[r²SCAN+rVV10] tetragonal ReIn2H5 [I4mm, #107]: In quadrupolar coupling constant C_Q (absolute value) = 1031 MHz, highest pure quadrupole resonance frequency of indium = 172 MHz
[r²SCAN+U] monoclinic NaLi2Ni(CO3)(PO4) [P2_1, #4]: total magnetic moment per atom = 0.00 μB/atom
[r²SCAN] ZnBeS2 [P-4m2]: m_e* = 0.46 m₀
[r²SCAN+U] monoclinic Ag4Co2F9 [C2/c, #15]: Ag 4d electron count per atom (filled states) = 9.9, occupied Ag 4d band center relative to the Fermi level = -1.24 eV, Co 3d electron count per atom (filled states) = 7.0, occupied Co 3d band center relative to the Fermi level = -3.37 eV, F 2p electron count per atom (filled states) = 5.7, occupied F 2p band center relative to the Fermi level = -4.14 eV
[r²SCAN] rhombohedral KOCN [R3m, #160]: m_e* in the ab plane = 0.61 m₀, m_e* along c = 0.83 m₀
[r²SCAN] hexagonal Zr6NiAs2 [P-62m, #189]: principal EFG component V_zz at the Ni site = 7.01 ×10²¹ V/m², asymmetry parameter of the electric field gradient at Ni = 0.00, Ni quadrupolar coupling constant C_Q (absolute value) = 27.5 MHz, highest pure quadrupole resonance frequency of nickel = 13.7 MHz, principal EFG component V_zz at the As site = -0.44 ×10²¹ V/m², asymmetry parameter of the electric field gradient at As = 0.00
[r²SCAN+rVV10 shifted to the HSE06 gap] AcSiS3 [P21/c]: long-wavelength limit of the optical refractive index n_∞ = 2.36, clamped-ion dielectric permittivity ε(∞) = 5.56, refractive index at 589 nm = 2.46, long-wavelength refractive-index anisotropy = 0.036, 589 nm birefringence = 0.037, Abbe value = 19
[r²SCAN+rVV10 shifted to the HSE06 gap] triclinic Li2PbOsCl8 [P-1, #2]: long-wavelength limit of the optical refractive index n_∞ = 2.08, clamped-ion dielectric permittivity ε(∞) = 4.34, refractive index at 589 nm = 1.98, long-wavelength refractive-index anisotropy = 0.220, 589 nm birefringence = 0.427, threshold energy for direct absorption of 1 per micrometer = 1.47 eV
[r²SCAN+rVV10] RbInBiH [R3m]: m_e* in the ab plane = 0.025 m₀, m_e* along c = 0.33 m₀
[r²SCAN+rVV10] monoclinic Ta3WSe8 [Cm, #8]: ⟨q_Bader⟩(Ta) = 1.66 e, ⟨q_Bader⟩(W) = 1.06 e, ⟨q_Bader⟩(Se) = -0.76 e
[r²SCAN] monoclinic CoGe2 [C2/m, #12] (remark: metallic, and in good metals electrons carry most of the heat): Pugh's ratio B/G = 2.12, longitudinal sound velocity = 5.32 km s⁻¹, speed of sound (transverse waves) = 2.86 km s⁻¹, average sound speed v_avg = 3.19 km s⁻¹, Debye temperature T_D = 392 K, minimum lattice thermal conductivity κ_min = 1.0 W m⁻¹ K⁻¹
[r²SCAN] ZrIr6Si4 [P-6m2]: formation enthalpy = -0.83 eV per atom
[r²SCAN+rVV10] rhombohedral CsNa2TlCl6 [R3, #146]: density-of-states mass of conduction electrons = 1.3 m₀, conduction-band effective DOS at room temperature = 3.9e+19 cm⁻³, energy separation to the next conduction band = 3.80 eV, effective mass of a hole (m*_h) = 5.5 m₀, m*_DOS,h = 14 m₀, effective density of states in the valence band at room temperature = 1.3e+21 cm⁻³
[r²SCAN] rhombohedral PdAu2Sn3 [R-3c, #167]: plasma frequency = 6.34 eV, RMS Fermi velocity = 10.2 ×10⁵ m/s, electrical resistivity times electron MFP = 13.2 ×10⁻¹⁶ Ω m², lowest plasma frequency ω_p = 6.06 eV, maximum plasma frequency = 6.47 eV, product of bulk resistivity and mean free path (ρ_0λ) along the optimal axis = 13.0 ×10⁻¹⁶ Ω m²
[r²SCAN+rVV10] orthorhombic NaTh2P3 [Immm, #71]: V/N = 25.8 Å^3/atom
[r²SCAN] hexagonal BaIr2Al9 [P6/mmm, #191], iridium-193 Mössbauer spectra: Ir Mössbauer isomer shift with respect to iridium metal = 0.95 mm/s